{"compound": "Ni dissolved in Cu", "method": "DFT-r2SCAN", "concentration coefficient of the stacking fault energy (SFE) [mJ/m² per at.%]": 2.22, "stacking fault energy of the pure metal [mJ/m²]": 51.1, "change in crystal volume due to one solute atom [Å3]": -1.34}
{"compound": "In dissolved in Cu", "method": "DFT-r2SCAN", "concentration coefficient of the stacking fault energy (SFE) [mJ/m² per at.%]": -5.08, "stacking fault energy of the pure metal [mJ/m²]": 51.1, "change in crystal volume due to one solute atom [Å3]": 9.81}